Simulation summary

- Mg3Se2S [Cmc21]: HSE06@PBE calculated band gap 3.82 eV